Computed values

fct CoPt, uniaxially strained by +2% along [001], zero transverse strain
functional: SevenNet-l3i5 (machine-learned potential)
lowest optical phonon at the zone centre (negative if imaginary): 125.1 cm⁻¹

montroydite (mercuric oxide) (Pnma)
functional: rev-vdW-DF2
lowest optical phonon at the zone centre (negative if imaginary): 36.06 cm⁻¹

In2GaN2As (P3m1), on the lattice of In2AlN2As
functional: PET-OMat-S (machine-learned potential)
lowest optical phonon at the zone centre (negative if imaginary): 22.94 cm⁻¹

ScCu4Al (F-43m)
functional: SevenNet-0 (machine-learned potential)
lowest optical phonon at the zone centre (negative if imaginary): 68.28 cm⁻¹

ordered Ga0.25Al0.75P0.75As0.25 (Pmm2)
functional: r2SCAN meta-GGA
lowest optical phonon at the zone centre (negative if imaginary): 90.94 cm⁻¹
mean electronic relative permittivity: 8.044
long-wavelength refractive index (mean over directions): 2.836

LiSr2AgO4 (P4/mmm), uniaxially strained by +3% along [001], zero transverse strain
functional: HSEsol
lowest optical phonon at the zone centre (negative if imaginary): 88.40 cm⁻¹

Ta2CuAl (I4/mmm)
functional: SevenNet-l3i5 (machine-learned potential)
lowest optical phonon at the zone centre (negative if imaginary): 105.6 cm⁻¹

MgIn2ZrN4 (I-42m)
functional: r2SCAN meta-GGA
lowest optical phonon at the zone centre (negative if imaginary): 133.8 cm⁻¹